Computed values

W(NtBu)2(NMe2)2 adsorbed on bare Pd(111) (0.61 intact molecules per nm²) was studied in rev-vdW-DF2, where its shortest N(adsorbate)-Pd(surface) bond length equals 2.13 Å.
An O atom (bonded to 1 In and 2 Ga; 3.97 Å from the defect) at an O vacancy holding one H (charge -1; as H on metal; the missing O was bonded to 3 Ga; nearest metals Ga at 1.6 Å, Ga at 1.8 Å, Ga at 2.5 Å, Ga at 3.4 Å and Ga at 3.6 Å) in amorphous indium-gallium oxide (1:5 In:Ga) was studied in LAK on r²SCAN geometries (remark: such values missed their lab check; a learned potential made the glass; metals trap two of the electrons, and in HSE06 such forms are almost never as stable as charge +1), where its ¹⁷O NMR quadrupolar coupling parameter C_Q equals 5.58 MHz.
An O atom (neighbours Ga at 1.86 Å (which has 4 O), Zn at 1.96 Å (4 O), In at 2.07 Å (5 O)) in non-crystalline In–Ga–Zn oxide with [In]:[Ga]:[Zn] = 4:1:1 (pristine structure from quench run 7, 1 eV line broadening, absolute energy scale set by the measured peak of ZnO) was studied in LAK with a full core hole on r²SCAN geometries (remark: not checked against measurements; a learned potential made the glass), where its O K-edge absorption cross section at the 1st of 3 peaks equals 0.83 Mb, its O K-edge XANES peak height (absolute cross section, 2nd of 3 peaks) equals 0.87 Mb and its O K-edge absorption cross section at the 3rd of 3 peaks equals 0.46 Mb.
An O atom (neighbours Zn at 1.92 Å (which has 4 O), Zn at 2.13 Å (5 O), In at 2.19 Å (6 O), In at 2.24 Å (5 O)) in amorphous indium-zinc oxide (1:2 In:Zn) (pristine, quenched model 4) was studied in LAK ΔSCF on r²SCAN geometries (remark: not checked against measurements; a learned potential made the glass), where its O 1s core-level shift (CLS) from the mean O binding energy in the pristine film equals 0.06 eV.
Within HSE06-D3(BJ)//r²SCAN+rVV10, the reaction Ga(CH3)3(g) → Ga(CH3)2* + CH3* (dissociative adsorption; Ga(CH3)2 goes to the N atom and CH3 to the Ga atom) at two bonded surface atoms (bare Ga and bare N) on clean GaN(10-10), with one Si atom in the nearest like top site that isn't bonded to the site (1.32 nm² cell) (remark: not checked against measurements) is found to have a reaction energy with the separated reactants as the zero of energy, to the product of -2.75 eV.
The removal of one surface atom as SiBr4(g) on Br-covered 4H-SiC(11-20) (bare starting surface, 7.5 Br nm⁻²) (1.07 nm² surface cell) was studied in HSE06//r²SCAN+rVV10 (remark: not checked against measurements; an upper bound), where its E_removal (easiest site found, any ligands from the surface) equals 2.31 eV.
the F dopant at the O site of amorphous In-Zn-O with cation ratio In:Zn = 5:1 (in place of an O atom that was bonded to two Zn (1.97, 2.01 Å) and two In (2.16, 2.18 Å)) was studied in r2SCAN (remark: a learned potential made the glass; not checked against measurements; one site in one model), where its Fermi level, counted upwards from the conduction band minimum, at which the ion takes two electrons and parts into a neutral O vacancy and a distant ion (charge +1) equals 1.37 eV.
Within HSE06, Sr_Ga in beta-Ga2O3 in #12 (charge state 0, total spin 1/2, Ga site with CN = 6 (avg. Ga–O 2.00 Å), point group ≈ C1) (remark: a lower, rearranged state exists) is found to have a sum of Ga atomic spin populations of -0.02 electrons, a sum of O atomic spin populations of 1.01 electrons and a sum of Sr atomic spin populations of 0.01 electrons.
Within r²SCAN ΔSCF on r²SCAN+rVV10 geometries, a C atom (bonded to 3 C) of intact adsorbed Pt(MeCp)Me3 on uncovered (0001) face of ruthenium (adsorbate coverage of 0.99 per nm²) (remark: not checked against measurements; partly dissociated, with a bond stretched by over 18%; at best metastable, as a reacted form is lower) is found to have a core-level C 1s binding-energy shift (relative to C bonded to 3 C and Pt in gaseous Pt(MeCp)Me3, after adding the adsorbate-free surface's work function) of -1.40 eV, an initial-state part of the C 1s shift (relative to C bonded to 3 C and Pt in gaseous Pt(MeCp)Me3, after adding the adsorbate-free surface's work function) of 0.67 eV and a final-state (screening) part of the C 1s shift (relative to C bonded to 3 C and Pt in gaseous Pt(MeCp)Me3, after adding the adsorbate-free surface's work function) of -2.07 eV.
Tc_Al in α-Al2O3 in #167 (total spin moment of 1 μB in the -1 charge state and 0 μB in the -2 charge state) was studied in HISS (remark: this method missed its lab check), where its E(−2/−1) - E_VBM equals 7.63 eV and its E_CBM - E(−2/−1) equals 1.81 eV.
The band of the bend of CH bonded to two C and Hf (mixed with the C-C stretch of CH bonded to two C and Hf; the 4th highest in wavenumber of 6 such; 4 modes per cell) at the reacting site after the step O-H* + HfCp2Cl2 → O-Hf(C5H5)2Cl* + HCl on hydroxylated monoclinic HfO2(-111), with 2.3 terminal OH and 2.3 bridging OH per nm² (1.3 nm² cell) was studied in rev-vdW-DF2 (remark: such values missed their lab check in r2SCAN+rVV10; the product may have lower forms), where its harmonic freq. (intensity-weighted avg.) equals 1011 cm^-1.
Within r2SCAN, Li_Al in luzonite Ga0.75Al0.25As (ordered alloy) is found to have a QTAIM charge of the Li atom with the defect in the -2 charge state of 0.84 e.